Simulation summary

N in-diffusion at Si/Ti-terminated Ti5Si3(0001), 2.1 N atoms/nm², from its most stable site up to 2.15 Å deep to that 2.15 to 4.3 Å deep; r²SCAN+rVV10 + harmonic transition-state theory on rescaled rev-vdW-DF2 geometries and vibrations (remark: not checked against measurements; the slab may have a lower magnetic state); log₁₀[k(200 °C)/s⁻¹] -25.2; log₁₀[k(300 °C)/s⁻¹] -18.5; log₁₀[k(400 °C)/s⁻¹] -13.8
a-ZnSnO3, reaction Zn-O + H2 → Zn-H + H-O of one molecule with one Zn-O bond, at one 2 Å bond picked for a low transition state, with the attacked Zn bonded to 4 O, and the leaving O to 1 Zn and 2 Sn at angles of 102° and 117° to the bond; transition-state theory on r²SCAN+rVV10 (remark: not checked against measurements; a learned potential made the glass; other bonds change too; may be several orders of magnitude too high; the search is unsure in glasses with a metal; reducing the cations instead may be far more favourable; no tunnelling or back reaction); log10 of the reaction rate constant k in s⁻¹ at 25 °C, starting from the molecular precursor state beside the bond 9.5; log10(r/s⁻¹) for the per-bond rate r at 25 °C and an equilibrium gas pressure of 1 bar -7.9
migration of atomic nitrogen into the Mo(321) stepped surface, the most weakly bound atom of an adsorbed layer of 10.8 N atoms/nm² (6 per cell), with the others left on the surface, from its most stable site up to 2.15 Å deep to that 2.15 to 4.3 Å deep; RPBE + harmonic transition-state theory on rescaled rev-vdW-DF2 geometries and vibrations (remark: not checked against measurements; metastable, as a structure with another adatom moved lies lower; a whole plane shifted sideways, so it may depend on the slab's size); log₁₀[k(200 °C)/s⁻¹] -5.3; log₁₀[k(300 °C)/s⁻¹] -2.1; log₁₀[k(400 °C)/s⁻¹] 0.2